Calculated properties

rhombohedral Ag3TeSe3Br (space group R3m) | PBEsol | elastic stiffness constant C33: 46.38 GPa | elastic stiffness constant C44: 2.00 GPa | polycrystalline Poisson's ratio ν (Hill average): 0.444 | isotropic aggregate V_P: 2.765 km s⁻¹ | aggregate shear-wave velocity V_S: 0.877 km s⁻¹ | θ_D from elastic constants: 98.72 K
trigonal Sn6SSe4Te (space group P3m1) | r2SCAN (remark: doubtful: the gap is so narrow that the bands may be inverted) | direction-averaged hole mass m_h (harmonic mean): 0.196 mₑ